Simulation summary

Q: What does r²SCAN give for an YSc2N3(100) slab (Pmmn, no. 59) (8.1 Å thin film)?
A: The average nearest-neighbor distance is 2.172 Å, the slab thickness between the outermost nuclei is 6.699 Å and the minimum interatomic distance is 2.070 Å.